First-principles data

1. Sc5InN6 (space group Cmmm, orthorhombic): DFT (PBE) (remark: doubtful: it includes the strain energy of another functional's geometry) E_f -1.57 eV per atom
2. Sc2B3N5 (space group C2, monoclinic): PET-MAD-S 1.6 (machine-learned potential) K0 207 GPa
3. FeTeSe (space group Pmn2_1, orthorhombic): DFT (PBE) mean atomic volume 19.6 Å3/atom
4. Ti4Co5Ni (space group P4/mmm), +0.8% uniaxial strain along [100]: DFT (PBE) (remark: doubtful) mean density of states in a window of roughly ±0.2 eV centred on EF 1.095 states/eV per atom, near-EF spin polarization -9.19 %, maximum local spin moment 0.974 μ_B, energy relative to the unstrained structure 0.289 meV per atom